P-type carriers in disodium peroxide [P6̄2m] was studied in HSE06 + spin-orbit coupling, where its absolute Seebeck coefficient S(T = 600 K) at doping level N = 1e+18 cm⁻³ equals 796 μV/K, its absolute Seebeck coefficient S(T = 600 K) at doping level N = 1e+19 cm⁻³ equals 598 μV/K, its absolute Seebeck coefficient S(T = 600 K) at doping level N = 1e+20 cm⁻³ equals 401 μV/K and its absolute Seebeck coefficient S(T = 600 K) at doping level N = 1e+21 cm⁻³ equals 209 μV/K.
ZrSe3 [P21/m] was studied in r2SCAN+rVV10, where its square root of the per-axis mean-square displacement (MSD) of Zr at 0 K equals 0.037 Å and its square root of the per-axis mean-square displacement (MSD) of Se at 0 K equals 0.044 Å.